rVV10 run on Hf2TiSnS8 (C2/m) (remark: without LO-TO splitting) finished: top optical phonon = 332 cm-1
PBEsol run on Sc2Pd3Al (P-3m1) (remark: without LO-TO splitting) finished: top optical phonon = 264 cm-1
SevenNet-l3i5 (machine-learned potential) run on AuAg3In (R3m) (remark: without LO-TO splitting) finished: top optical phonon = 144 cm-1
rVV10 run on SrS2O6 (R3) (remark: without LO-TO splitting) finished: top optical phonon = 1143 cm-1
PBEsol run on Ni3PdCo2 (C2/m) (remark: without LO-TO splitting) finished: top optical phonon = 292 cm-1
SevenNet-l3i5 (machine-learned potential) run on Cr5Fe3 (Cmmm) (remark: without LO-TO splitting) finished: top optical phonon = 352 cm-1
PET-MAD-S 1.6 (machine-learned potential) run on GaCs3F6 (R-3) (remark: without LO-TO splitting) finished: top optical phonon = 518 cm-1
optB88-vdW run on ScZrRuIr (F-43m) (remark: without LO-TO splitting) finished: top optical phonon = 257 cm-1
PET-OMat-S (machine-learned potential) run on Hf5Fe4Pd (P4/mmm) (remark: without LO-TO splitting) finished: top optical phonon = 233 cm-1
PBEsol run on In3AsS3 (Cm) (remark: without LO-TO splitting) finished: top optical phonon = 336 cm-1
PBEsol run on AlZn4Ti5 (P4/mmm) (remark: without LO-TO splitting) finished: top optical phonon = 319 cm-1
PET-MAD-S 1.6+D3(BJ) (machine-learned potential) run on SnGeSSe3 (Cm) (remark: without LO-TO splitting) finished: top optical phonon = 334 cm-1
PBEsol run on NiCaAsN (P4/nmm) (remark: without LO-TO splitting) finished: top optical phonon = 780 cm-1
MACE-MPA-0 (machine-learned potential) run on CoMn2 (I4_1/amd) (remark: not the ground state; without LO-TO splitting) finished: top optical phonon = 194 cm-1
SevenNet-0 (machine-learned potential) run on Ni3BaP2 (C2/m) (remark: without LO-TO splitting) finished: top optical phonon = 378 cm-1
PBEsol run on ScZrPSe (R3m) (remark: without LO-TO splitting) finished: top optical phonon = 386 cm-1
MACE-MPA-0 (machine-learned potential) run on HfNbCSn (P6_3mc) (remark: without LO-TO splitting) finished: top optical phonon = 489 cm-1
MEAM (force field) run on Ni7Pt3 (C2/m) (remark: without LO-TO splitting) finished: top optical phonon = 268 cm-1
PET-MAD-S 1.6 (machine-learned potential) run on BiIn5 (R32) (remark: without LO-TO splitting) finished: top optical phonon = 100 cm-1
PET-MAD-S 1.6 (machine-learned potential) run on Ga2Au2Y (P4/nmm) (remark: without LO-TO splitting) finished: top optical phonon = 237 cm-1
PBEsol run on Ca4PtAu (C2/c) (remark: without LO-TO splitting) finished: top optical phonon = 234 cm-1
EAM (force field) run on Mo3Ta4 (R-3m) (remark: without LO-TO splitting) finished: top optical phonon = 220 cm-1
PBEsol run on ZrAuAl2 (Cmcm) (remark: without LO-TO splitting) finished: top optical phonon = 374 cm-1
MACE-MPA-0 (machine-learned potential) run on NbCaBa2O6 (C2/m) (remark: without LO-TO splitting) finished: top optical phonon = 681 cm-1